Simulation summary

At the r2SCAN+U with 1 eV on Co level, CoVO4 (Cmcm) (element: O, u: Co 1) shows an energy of a vacancy of O in a face of 0.91 eV.

At the r2SCAN meta-GGA level, antifluorite dipotassium monoxide (element: O) shows an energy of a vacancy of O in a face of 3.59 eV.

According to r2SCAN+U, LiLa2FeO6 (R-3) (element: O) has an energy of a vacancy of O in a face of 0.87 eV.

At the r2SCAN+U level, Sc7W3O20 (P21212) (element: O) shows an energy of a vacancy of O in a face of 1.66 eV.

According to r2SCAN meta-GGA, CdHfO3 (Pnma) (element: O) has an energy of a vacancy of O in a face of 3.82 eV.

According to r2SCAN+U, Ba2CaCrO6 (Fm-3m) (element: O) has an energy of a vacancy of O in a face of -0.05 eV.

At the r2SCAN+U level, VCdO<sub>3</sub> (P2<sub>1</sub>/c) (element: O) shows an energy of a vacancy of O in a face of 2.38 eV.

According to r2SCAN meta-GGA, RbTl3Ca8CoTa9NbSbO39 (P1) (element: O) has an energy of a vacancy of O in a face of 4.04 eV.